When NaLi2LaBi2 [C2/m, monoclinic] is calculated with r2SCAN, the lattice parameter a is 8.347 Å, the b lattice parameter is 4.819 Å and the unit-cell edge length c is 7.759 Å.
We ran r2SCAN+D3(BJ) on NbPdTe2 [P21/c, monoclinic] and found that its average volume per atom is 24 Å³/atom.
We ran PBEsol on a (11-20)-oriented InAl2B2As5 surface [R3m, rhombohedral] (7.6 Å slab) and found that its valence band maximum below the vacuum level is 5.1 eV.
When the neutral Pd(Zn) defect (12-fold site) in Pd2AuZn6 [P-62m, hexagonal] (simulation box of 27 atoms) is calculated with MGGAC, the density of states within about 0.4 eV of the Fermi energy is 0.313 states/eV per atom.
We ran r2SCAN+D3(BJ)-ATM on the (100) surface of Be3ZnO4 [I-42m] (4.0 Å film) (remark: doubtful: the cells may differ in a second way, such as a distortion that only some of them made, so their differences needn't come from the stated change) and found that its valence band maximum below the vacuum level is 6.7 eV.
We ran LDA on a (101) slab of V5W4Ru (~9 Å slab cut parallel to {510} of the cubic parent structure, with Cr occupying the outermost V sites) and found that its magnetic moment is 0.2 μB per atom.
When the (101) surface of PdFeOTe [P4/nmm] (7.0 Å film) is calculated with CHGNet 0.3.0 (machine-learned potential), the surface formation energy is 0.4 J/m^2.
When the S(P) defect (site 1 of 3) in W2P3 [C2/m, monoclinic] (1 out of 18) is calculated with PBEsol, the ΔE_sub is -0.3 eV.
When the (100) surface of GaAlAsSb [Pmm2] (10.5 Å film) is calculated with WC, the calculated E_gap is 0.5 eV.
We ran PBEsol+DMFT on a (110) slab of TiMnIrZn (about 8 Å thick, with hafnium in place of the outermost titanium) and found that its highest long-lived on-site d-electron moment in the paramagnetic (PM) phase is 3.198 μ_B and its largest instantaneous d-shell magnetic moment is 3.406 μ_B.
We ran r2SCAN on the neutral Au(Y) defect (next to 4 Al and 3 Au) in Y4Au3Al [Pmm2, orthorhombic] (32 atoms per supercell, pure elements as reference) and found that its ΔE_f is 0.7 eV.
We ran PET-OMat-S (machine-learned potential) on Cu7Al6 [R-3m] and found that its lowest zone-centre optic mode frequency (negative when imaginary) is 49.47 1/cm.